We ran ωB97M-V/C-PCM//B3LYP-D4 on aqueous-phase Si–H bond breaking induced by F⁻ in the Si(SiH3)3–H cluster representing Si (associative path, 1 extra explicit water, 1 M etchant) (remark: this method missed its lab check; the change with temperature is unreliable; with so few waters the barrier may be far off) and found that its log10 of the Eyring rate per bond in s⁻¹ (80 °C, 1 mol/L of etchant) is -1.6.
When H3PO4-induced rupture of the Si-O linkage in the Si(CH2NH2)(OH)2-OSiH3 cluster (a model of a low-k film or a silane monolayer) in aqueous solution (plus 3 explicit H2O, etchant conc. 1 M, proceeding associatively) is calculated with r2SCAN-D4/SMD//B3LYP-D4 (remark: this method missed its lab check; the change with temperature is unreliable), the log10 of the Eyring rate per bond in s⁻¹ (80 °C, 1 mol/L of etchant) is 5.4 and the log10 of the Eyring rate per bond in s⁻¹ (160 °C, 1 mol/L of etchant) is 6.6.
We ran r2SCAN-D4/SMD//B3LYP-D4 on the aqueous oxidation of the Si-C bond of Si(OSiH3)2(OH)-CH3 (a cluster model of a low-k organosilicate) by HO2⁻ (3 extra explicit H2O, [etchant] = 1 M, multistep oxidation pathway) (remark: this method missed its lab check; the change with temperature is unreliable) and found that its log10 of the Eyring rate per bond in s⁻¹ (80 °C, 1 mol/L of etchant) is 1.2.
When the cleavage of the Si–O bond by H3PO4 in water for the Si(OH)2F-OSiH3 cluster model of SiO2 (no added explicit water, 1 mol L⁻¹ etchant, associative reaction path) is calculated with LC-ωPBE-D3(BJ)/SMD//B3LYP-D4 (remark: this method missed its lab check; the change with temperature is unreliable), the log10 of the Eyring rate per bond in s⁻¹ (80 °C, 1 mol/L of etchant) is 3.1 and the log10 of the Eyring rate per bond in s⁻¹ (160 °C, 1 mol/L of etchant) is 3.2.